low-density a-InGaZnO$_4$ model with ρ = 5.24 g·cm⁻³, O atom (bonded to 2 In and 2 Zn; 3.12 Å from the defect) at an O vacancy (charge +2; the missing O was bonded to 1 In, 1 Ga and 1 Zn; nearest metals Zn at 2.2 Å, Ga at 3.0 Å, Zn at 3.4 Å, In at 3.4 Å and Zn at 3.4 Å) | DFT-r2SCAN (remark: not checked against measurements; a learned potential made the glass; the structure isn't a minimum in HSE06; includes a lasting rearrangement of the glass; without the cell's charged background, about 0.2 eV higher per unit of positive charge; with the core hole its sign may differ) | initial-state O 1s binding-energy shift (relative to its element's mean in the defect-free film) 0.33 eV | initial-state O 1s binding-energy shift (relative to the same atom without the defect) -0.01 eV
disordered RuO2 layer on Ru(0001), with 3.8 OH per nm² (a model of ruthenium's native oxide), reaction [C2H3O2]* + HfCl4 → Cl* + [C2H3O2]HfCl3* at a full inhibitor layer of acetic acid (bound by AcOH + OH* → C2H3O2* + H2O; 3.8 per nm²), 1.57 nm² cell, gas at 10 Pa | transition-state theory on r2SCAN+rVV10 (remark: not checked against measurements; from a constrained structure, not a true saddle; one patch of a glass that a learned potential made; with estimated vibrations) | log10 of the prefactor of the reaction from the adsorbed state in s⁻¹ (250 °C) 13.1 | log10 of the rate constant of the reaction from the adsorbed state in s⁻¹ (250 °C) -4.8
an isolated pair of neutral Se and Re atoms, lowest electronic state found, relative to the separate atoms | scalar-relativistic Hartree-Fock (remark: not checked against measurements) | interaction energy (0.8 Å apart) 521.8 eV | interaction energy (0.9 Å apart) 323.4 eV
aqueous conversion of [In(C5H7NO4)(H2O)3]⁺ (distorted octahedral, singlet, ligand bound by 1 amine N and 2 carboxyl O) to [In(C5H8NO4)(OH)(H2O)3]⁺ (trigonal bipyramidal, singlet, ligand bound by 1 carboxyl O, protonated at amine N), balanced by liquid water; ligand, in any protonation state: L-glutamate | PBE0-D3(BJ)/SMD//B3LYP-D4 with no outer waters (remark: not checked against measurements) | standard Gibbs energy change at 25 °C 15.0 kJ/mol